Simulation summary

Calculations on N at the coincidence interface of Cu(111) with N-terminated WC-type TaN(0001) (one solute atom per 0.66 nm², matched at 4:3 surface cells, rotated by 30°, TaN strained by -0.6% and -0.6%) with RPBE (remark: not checked against measurements; an idealized interface, with no sites tried inside the TaN) yield a solute trapping energy at the most stable trap site relative to an interstitial site in bulk Cu, negative if trapped of -0.11 eV.

Calculations on the etch step (*N)2(*NH)Si(OH) + HF(g) → (*N)2(*NH)SiF + H2O(g) (HF replacing OH) on β-Si3N4(0001) with NH2 and NH coverages of 6.0 and 6.0 nm⁻² (1.50 nm² cell) with rev-vdW-DF2//r²SCAN+rVV10 (remark: not checked against measurements) yield an energy of adsorption before reaction (negative = favourable) of -0.69 eV, a relative energy of the separated products (separated reactants = 0) of -0.23 eV, a reaction energy ΔEr (free reactants to adsorbed products, desorption excluded) of -0.68 eV and an E_des of the gaseous product of 0.46 eV.

With GGA-PBEsol, we obtain for Pca2₁ HfO2 with 6.25% Ce on the cation sites ((111) film at -3% biaxial strain, one quasi-random Hf30Ce2O64 cell, uniform polarization reversal with oxygen crossing the cation planes, through Pbcm) (remark: not checked against measurements) a polarisation switching barrier of 134.6 meV per formula unit, a relative energy of the reversed state (initial state = 0, dopants not redistributed) of 8.8 meV per formula unit and a Ps = ΔP/2 along the c axis of 67.3 μC cm⁻².

Calculations on an In atom (bonded to 5 O at 2.08 to 2.28 Å) in amorphous oxide with a metal composition of In:Ga:Zn = 1:2:1 (defect-free, quenched sample 1) with HSE06 on r²SCAN geometries (remark: such values missed their lab check, which had only other elements; a learned potential made the glass) yield a ¹¹⁵In quadrupolar coupling constant C_Q of 237 MHz.